Calculated properties

BEEF-vdW on rescaled rev-vdW-DF2 geometries gives Hf filling a single Ni vacancy 4.4 Å beneath the δ-Ni2Si(100) surface with Ni termination (b < a < c setting) (remark: the same calculation in rev-vdW-DF2 missed its lab check on pure metals; the clean slab may be magnetic) a substitution energy (Hf taken from solid Hf, Ni returned to ferromagnetic solid Ni) of 0.52 eV. r2SCAN+rVV10 on rescaled rev-vdW-DF2 geometries predicts that B in place of one Si atom 3.1 Å below the Si-terminated C54-TiSi2(111) surface (axes a < b < c, B relaxes off the site) (remark: the same calculation in rev-vdW-DF2 missed its lab check on pure metals; the clean surface is partly reconstructed) has a substitution energy (B taken from gaseous BH3 minus 3/2 H2, Si returned to solid Si) of 0.44 eV and a segregation energy (from the like site 4.4 Å deep, negative if this site is favored) of 0.03 eV. BEEF-vdW on rescaled rev-vdW-DF2 geometries predicts that Al in place of one Si atom in the top plane of the Si-terminated MnP-type RhSi(011) surface (axes b < a < c) (remark: the same calculation in rev-vdW-DF2 missed its lab check on pure metals) has a substitution energy (Al taken from solid Al, Si returned to solid Si) of 0.04 eV and a segregation energy (from the like site 4.2 Å deep, negative if this site is favored) of -0.15 eV. r2SCAN+rVV10 on rescaled rev-vdW-DF2 geometries predicts that a single Al_Si defect 2.5 Å beneath the Si-terminated t-WSi2(112) surface (remark: the same calculation in rev-vdW-DF2 missed its lab check on pure metals) has a substitution energy (Al taken from solid Al, Si returned to solid Si) of 0.11 eV and a segregation energy (from the like site 4.4 Å deep, negative if this site is favored) of 0.00 eV. BEEF-vdW on rescaled rev-vdW-DF2 geometries gives Cu(100) with one Cu atom 1.8 Å below the surface replaced by In (remark: the same calculation in rev-vdW-DF2 missed its lab check on pure metals) a substitution energy (In taken from gaseous InH3 minus 3/2 H2, Cu returned to solid Cu) of -1.55 eV and a segregation energy (from the like site 5.4 Å deep, negative if this site is favored) of 0.15 eV. BEEF-vdW on rescaled rev-vdW-DF2 geometries predicts that Rh(100) with one Rh atom 3.7 Å below the surface replaced by Cu (remark: the same calculation in rev-vdW-DF2 missed its lab check on pure metals) has a substitution energy (Cu taken from solid Cu, Rh returned to solid Rh) of 0.36 eV. rev-vdW-DF2 gives a single S_Al defect 5.4 Å beneath the Al-terminated Al3Ti(110) surface (remark: this method missed its lab check on pure metals; not fully relaxed) a substitution energy (S taken from gaseous H2S minus H2, Al returned to solid Al) of -0.05 eV. BEEF-vdW on rescaled rev-vdW-DF2 geometries predicts that the Hf_Co defect 2.1 Å beneath the Al/Co-terminated (110) surface of CoAl (remark: the same calculation in rev-vdW-DF2 missed its lab check on pure metals) has a substitution energy (Hf taken from solid Hf, Co returned to ferromagnetic solid Co) of 1.21 eV and a segregation energy (from the like site 4.1 Å deep, negative if this site is favored) of -1.39 eV.